DFT results

- zinc-blende HgSe (F-43m), +2.4% biaxial strain in the (001) plane: PBEsol+D3 (remark: doubtful: differences from other cells or methods may come from unequal k-meshes, smearings or other settings) lowest zone-centre optic mode frequency (negative when imaginary) 126.1 cm⁻¹
- ordered PbSe$_{0.5}$Te$_{0.5}$ (#166), 1 GPa: PET-MAD-S 1.6 (machine-learned potential) lowest zone-centre optic mode frequency (negative when imaginary) 45.33 cm⁻¹
- Al1 Mo1 Ru2 (#225): GGA-PBEsol lowest zone-centre optic mode frequency (negative when imaginary) 150.0 cm⁻¹
- InScN2 (R3m): GGA-PBEsol lowest zone-centre optic mode frequency (negative when imaginary) 106.3 cm⁻¹, one-third of the trace of the high-frequency dielectric tensor 7.104, long-wavelength refractive index n$_∞$ averaged over polarisation directions 2.665
- ZrSi3Ge4 (P3m1): PET-MAD-S 1.6 (machine-learned potential) lowest zone-centre optic mode frequency (negative when imaginary) -38.65 cm⁻¹
- sodium bismuth disulfide (#166): PET-OMAD-S (machine-learned potential) lowest zone-centre optic mode frequency (negative when imaginary) 92.73 cm⁻¹
- lanthanum hexaboride (#221): GGA-PBE lowest zone-centre optic mode frequency (negative when imaginary) 182.9 cm⁻¹
- KTaO3 (Pm-3m): GGA-PBEsol (remark: doubtful) lowest zone-centre optic mode frequency (negative when imaginary) 80.88 cm⁻¹
- BN (P-6m2): GFN1-xTB (tight binding) lowest zone-centre optic mode frequency (negative when imaginary) 10.15 cm⁻¹
- ordered Sn$_{0.5}$Ge$_{0.2}$Si$_{0.3}$ (#160): GFN1-xTB (tight binding) lowest zone-centre optic mode frequency (negative when imaginary) 19.63 cm⁻¹
- As2 In3 P1 (#119): GGA-PBE lowest zone-centre optic mode frequency (negative when imaginary) 49.86 cm⁻¹
- C2 Si1 Ti1 (#156), -0.5% strain applied along the [0001] axis: PET-MAD-S 1.6 (machine-learned potential) lowest zone-centre optic mode frequency (negative when imaginary) 238.5 cm⁻¹